Calculated properties

| Crystal | Symmetry | Functional | ΔE(VB1–VB2) [eV] |
|---|---|---|---|
| rhombohedral LaAl(BO$_{3}$)$_{2}$ | R$\bar{3}$, rhombohedral | r²SCAN | 0.06 |